{"compound": "Li/Si co-substituted wurtzite GaN with cation-site fractions of 4.17% Li and 8.33% Si", "system": "zero external stress, single Ga42Si4Li2N48 SQS cell, concerted ferroelectric switching via layered hexagonal geometry", "method": "r2SCAN+rVV10", "remark": "this method missed its lab check; real films switch at far lower fields", "intrinsic coercive field from the path's steepest slope (forward) [MV/cm]": 41.7, "intrinsic coercive field from the path's steepest slope (backward) [MV/cm]": 43.2}
{"compound": "polar orthorhombic (Pca21) Hf0.5Zr0.5O2 with Y on 6.25% of the cation sites and Ta on 6.25% of the cation sites", "system": "(001) film at +2% biaxial strain, one quasi-random Hf14Zr14Y2Ta2O64 cell, uniform polarization reversal with oxygen crossing the cation planes, through Pbcm", "method": "r2SCAN", "remark": "the same calculation in r2SCAN+rVV10 missed its lab check; real films switch at far lower fields", "intrinsic coercive field from the path's steepest slope (forward) [MV/cm]": 16.5, "intrinsic coercive field from the path's steepest slope (backward) [MV/cm]": 16.4}
{"compound": "Al/Ta co-substituted Pca2₁ HfO2 (Al on 6.25% of cation sites, Ta on 6.25% of cation sites)", "system": "-2% biaxially strained (001) film, disorder represented by a single Hf28Al2Ta2O64 SQS, concerted polarization flip via Pbcm as the oxygens pass between cations from one side of their plane to the other", "method": "PBEsol", "remark": "the same calculation in r2SCAN+rVV10 missed its lab check; real films switch at far lower fields", "intrinsic coercive field from the path's steepest slope (forward) [MV/cm]": 16.9, "intrinsic coercive field from the path's steepest slope (backward) [MV/cm]": 14.4}
{"compound": "Mg/Mo co-substituted Pca2₁ HfO2 (Mg on 6.25% of cation sites, Mo on 6.25% of cation sites)", "system": "stress-free, one Hf28Mg2Mo2O64 SQS, homogeneous ferroelectric reversal, oxygen shifting across the cation planes via the Pbcm phase", "method": "PBEsol", "remark": "the same calculation in r2SCAN+rVV10 missed its lab check; real films switch at far lower fields", "intrinsic coercive field from the path's steepest slope (forward) [MV/cm]": 17.1, "intrinsic coercive field from the path's steepest slope (backward) [MV/cm]": 16.1}
{"compound": "europium-doped ZrO2 in the polar Pca2_1 phase, Eu on 6.25% of cation sites with compensating V_O on 1.56% of O sites", "system": "stress-free, one Zr30Eu2O63 SQS, homogeneous ferroelectric reversal, oxygen shifting across the cation planes via the Pbcm phase", "method": "LDA", "remark": "the same calculation in r2SCAN+rVV10 missed its lab check; real films switch at far lower fields", "intrinsic coercive field from the path's steepest slope (forward) [MV/cm]": 16.7, "intrinsic coercive field from the path's steepest slope (backward) [MV/cm]": 14.6}
{"compound": "gadolinium-doped HfO2 in the polar Pca2_1 phase, Gd on 6.25% of cation sites with compensating V_O on 1.56% of O sites", "system": "Hf30Gd2O63 SQS (one configuration), (111) film strained biaxially by +2%, collective polarization reversal, o-t-o path", "method": "r2SCAN", "remark": "the same calculation in r2SCAN+rVV10 missed its lab check; the tetragonal structure is no minimum here, so the path may pass by others; real films switch at far lower fields", "intrinsic coercive field from the path's steepest slope (forward) [MV/cm]": 12.9, "intrinsic coercive field from the path's steepest slope (backward) [MV/cm]": 9.0}
{"compound": "polar orthorhombic HfO2 (space group Pca2_1) with 3.12% of the cations replaced by Y and 1.56% of the anions replaced by H", "system": "stress-free, one Hf31YO63H SQS, homogeneous ferroelectric reversal, oxygen shifting across the cation planes via the Pbcm phase", "method": "r2SCAN+rVV10", "remark": "this method missed its lab check; real films switch at far lower fields", "intrinsic coercive field from the path's steepest slope (forward) [MV/cm]": 17.1, "intrinsic coercive field from the path's steepest slope (backward) [MV/cm]": 17.1}
{"compound": "erbium-doped HfO2 in the polar Pca2_1 phase, Er on 6.25% of cation sites with compensating V_O on 1.56% of O sites", "system": "-2% biaxially strained (111) film, disorder represented by a single Hf30Er2O63 SQS, concerted polarization flip via Pbcm as the oxygens pass between cations from one side of their plane to the other", "method": "PBEsol", "remark": "the same calculation in r2SCAN+rVV10 missed its lab check; real films switch at far lower fields", "intrinsic coercive field from the path's steepest slope (forward) [MV/cm]": 17.7, "intrinsic coercive field from the path's steepest slope (backward) [MV/cm]": 16.9}
{"compound": "magnesium-doped HfO2 in the polar Pca2_1 phase, Mg on 6.25% of cation sites with compensating V_O on 3.12% of O sites", "system": "-2% biaxially strained (111) film, disorder represented by a single Hf30Mg2O62 SQS, concerted polarization flip via Pbcm as the oxygens pass between cations from one side of their plane to the other", "method": "PBEsol", "remark": "the same calculation in r2SCAN+rVV10 missed its lab check; real films switch at far lower fields", "intrinsic coercive field from the path's steepest slope (forward) [MV/cm]": 24.5, "intrinsic coercive field from the path's steepest slope (backward) [MV/cm]": 17.5}
{"compound": "polar orthorhombic (Pca21) HfO2 with Sc on 6.25% of the cation sites and compensating vacancies on 1.56% of the O sites", "system": "(111) film at 0% biaxial strain, one quasi-random Hf30Sc2O63 cell, uniform polarization reversal with oxygen crossing the cation planes, through Pbcm", "method": "r2SCAN+rVV10", "remark": "this method missed its lab check; real films switch at far lower fields", "intrinsic coercive field from the path's steepest slope (forward) [MV/cm]": 18.8, "intrinsic coercive field from the path's steepest slope (backward) [MV/cm]": 18.1}
{"compound": "Ba/Ta co-substituted Pca2₁ HfO2 (Ba on 6.25% of cation sites, Ta on 12.5% of cation sites)", "system": "stress-free, one Hf26Ta4Ba2O64 SQS, homogeneous ferroelectric reversal, oxygen shifting across the cation planes via the Pbcm phase", "method": "r2SCAN+rVV10", "remark": "this method missed its lab check; real films switch at far lower fields", "intrinsic coercive field from the path's steepest slope (forward) [MV/cm]": 14.5, "intrinsic coercive field from the path's steepest slope (backward) [MV/cm]": 16.5}
{"compound": "wurtzite Al0.75Sc0.25N with Ca on 2.08% of the cation sites and O on 2.08% of the anion sites", "system": "stress-free, one quasi-random Al35Sc12CaN47O cell, uniform polarization reversal through the layered hexagonal structure", "method": "r2SCAN+rVV10", "remark": "this method missed its lab check; real films switch at far lower fields", "intrinsic coercive field from the path's steepest slope (forward) [MV/cm]": 17.6, "intrinsic coercive field from the path's steepest slope (backward) [MV/cm]": 17.1}
{"compound": "Mg/Ge co-substituted wurtzite GaN with cation-site fractions of 8.33% Mg and 8.33% Ge", "system": "zero external stress, single Ga40Mg4Ge4N48 SQS cell, concerted ferroelectric switching via layered hexagonal geometry", "method": "r2SCAN+rVV10", "remark": "this method missed its lab check; real films switch at far lower fields", "intrinsic coercive field from the path's steepest slope (forward) [MV/cm]": 40.9, "intrinsic coercive field from the path's steepest slope (backward) [MV/cm]": 40.6}
{"compound": "polar orthorhombic (Pca21) ZrO2 with Sn on 6.25% of the cation sites", "system": "+2% biaxially strained (111) film, disorder represented by a single Zr30Sn2O64 SQS, concerted polarization flip via Pbcm as the oxygens pass between cations from one side of their plane to the other", "method": "LDA", "remark": "the same calculation in r2SCAN+rVV10 missed its lab check; real films switch at far lower fields", "intrinsic coercive field from the path's steepest slope (forward) [MV/cm]": 14.8, "intrinsic coercive field from the path's steepest slope (backward) [MV/cm]": 15.9}
{"compound": "polar orthorhombic (Pca21) Hf0.5Zr0.5O2 with Ba on 6.25% of the cation sites and compensating vacancies on 3.12% of the O sites", "system": "(111) film at 0% biaxial strain, one quasi-random Hf15Zr15Ba2O62 cell, uniform polarization reversal with oxygen crossing the cation planes, through Pbcm", "method": "LDA", "remark": "the same calculation in r2SCAN+rVV10 missed its lab check; real films switch at far lower fields", "intrinsic coercive field from the path's steepest slope (forward) [MV/cm]": 19.0, "intrinsic coercive field from the path's steepest slope (backward) [MV/cm]": 17.1}
{"compound": "Zn/Hf co-substituted wurtzite AlN with cation-site fractions of 8.33% Zn and 8.33% Hf", "system": "Al40Zn4Hf4N48 SQS (one configuration), (0001) film strained biaxially by 0%, homogeneous +P to -P or reverse switching through the layered hexagonal structure", "method": "PBEsol", "remark": "the same calculation in r2SCAN+rVV10 missed its lab check; real films switch at far lower fields", "intrinsic coercive field from the path's steepest slope (forward) [MV/cm]": 28.2, "intrinsic coercive field from the path's steepest slope (backward) [MV/cm]": 28.3}